Within MS1, Pb3SSe2 in #12 is found to have a calculated E_g of 0.6 eV.

Within DFT-LDA, MgCd2ZnTe4 in #160 is found to have a calculated min. direct gap of 0.957 eV.